Calculated properties

reaction [WO<sub>2</sub>(OH)<sub>2</sub>(H<sub>2</sub>O)<sub>2</sub>] + C<sub>6</sub>H<sub>6</sub>O<sub>3</sub> ⇌ [WO<sub>2</sub>(C<sub>6</sub>H<sub>5</sub>O<sub>3</sub>)(OH)(H<sub>2</sub>O)] + 2 H<sub>2</sub>O in aqueous solution, ligand, in any protonation state: maltolate
functional: ωB97M-V/C-PCM//B3LYP-D4 with no outer waters
remark: not checked against measurements, and ωB97M-V/SMD's mean absolute error on binding constants is 8.1 log units
log10 of the equilibrium constant at 25 °C: 8.0

bare (110)-oriented molybdenum surface, C atom (in C4F4; bonded to 2 C, and to 3 Mo of the surface) of reacted hexafluorobutadiene (split into C4F4 (on Mo) and 2 × F (on Mo)), coverage 0.89 per nm²
functional: RPBE ΔSCF on r2SCAN+rVV10 geometries
remark: not checked against measurements; other products may be lower
core-level C 1s binding-energy shift (relative to C bonded to 2 C and F in gaseous C4F6, after adding the adsorbate-free surface's work function): -5.72 eV

zircon-type HfSiO<sub>4</sub>, V<sub>Si</sub>, charge +1, spin 3/2, about Cs symmetry, nucleus: O with 1 O at 1.31 Å and 2 Hf at 2.15 to 2.79 Å, 5.59 Å from the atom with the most spin
functional: DD-PBE0 on HSE06 geometries
remark: this charge is never the stable one; a lower, rearranged state exists; the state is in doubt; the ground state is unsure
isotropic ¹⁷O hyperfine coupling a: -14.0 MHz
axial ¹⁷O hyperfine coupling b (A∥ = a + 2b): -27.7 MHz
quadrupole coupling eQVzz/h of ¹⁷O: -13.8 MHz
net spin on the atom (in its Voronoi cell): 0.463 electrons

a-SiO<sub>2</sub> (4.1 OH/nm²), reaction O-[C5H15N2Si]* + MoO2Cl2 → O-MoOCl2(O[C5H15N2Si])* at a full inhibitor layer of tris(dimethylamino)(methyl)silane (bound by SiMe(NMe2)3 + H* → SiC5H15N2* + C2H7N; 1.4 per nm²), 1.45 nm² cell
functional: rev-vdW-DF2//r2SCAN+rVV10
remark: not checked against measurements; a higher saddle may lie on the way; an unconfirmed saddle; one patch of a glass that a learned potential made; other bonds change too; the slab has a lower form
transition-state energy (relative to the separated reactants): 0.11 eV
activation barrier (from the adsorbed state): 0.60 eV

slab model of the monoclinic Hf<sub>0.5</sub>Zr<sub>0.5</sub>O<sub>2</sub> (-111) surface (P21/c, free-standing, 3 cation layers), Hf and Zr in alternate planes, in-plane lattice relaxed, with areas as cut, bare
functional: r2SCAN+rVV10
remark: not checked against measurements
lower principal in-plane strain from the bulk's lattice (positive if tensile): -2.28 %
higher principal in-plane strain from the bulk's lattice (positive if tensile): -0.54 %
energy gained by relaxing the in-plane lattice: 22.5 meV per cation

a-SiOCN (11 at.% H, Si<sub>40</sub>O<sub>40</sub>N<sub>18</sub>C<sub>10</sub>H<sub>14</sub> supercell), reaction Si-O + H2 → Si-H + H-O of one molecule with one Si-O bond, at one 1.68 Å bond picked for a low transition state, with the attacked Si bonded to 2 O, 1 N and 1 C, and the leaving O to 2 Si at an angle of 153° to the bond, with the molecule beside it, before it reacts
functional: r2SCAN+rVV10
remark: the glass is a bond-switching model
distance from the attacked Si to the leaving O: 1.68 Å
distance from the attacked Si to the molecule's attacking H: 4.95 Å
distance from the molecule's attacking H to the transferred H: 0.75 Å
distance from the leaving O to the transferred H: 5.87 Å

H on O's site in a stack of monoclinic HfO2(010) between TiN(001) electrodes, 1.8 Å from the electrode's outer plane at interface 1, at a site bonded to 3 Hf + 1 Ti, 9.4×10¹³ per cm²
functional: r2SCAN
remark: one site in one model; not checked against measurements
formation energy at the electrode's Fermi level (against H2 molecules and O2 molecules): 5.15 eV

RuHCl3* + H* → RuCl3* + H2* on Ru(0001)
functional: harmonic transition-state theory on r2SCAN+rVV10//rev-vdW-DF2
remark: the same calculation in rev-vdW-DF2 missed its lab check on barriers; only an estimate, as no saddle converged; further bonds break past the saddle
log10 of the forward rate constant in s⁻¹ (200 °C, per site at unit coverages): 1.0
log10 of the forward rate constant in s⁻¹ (300 °C, per site at unit coverages): 3.7
log10 of the forward rate constant in s⁻¹ (400 °C, per site at unit coverages): 5.6
log10 of the backward rate constant in s⁻¹ (300 °C, per site at unit coverages): 11.4